Simulation summary

extra O atom at an interstitial site near the amorphous SiO₂/amorphous InGaZnO₄ interface, 1.2 Å into the amorphous InGaZnO4 from interface 1, bonded to 1 In + 1 O at charge +2, bonded to 2 Ga + 1 In at charge -2 / r²SCAN (remark: one site in one model; a metastable level in HSE06; the glass itself may hold the carrier; not converged with the cell's size; the same calculation in HSE06 missed its lab check) / thermodynamic charge-state transition energy (-1/-2) measured from the valence band top of amorphous InGaZnO₄: 0.76 eV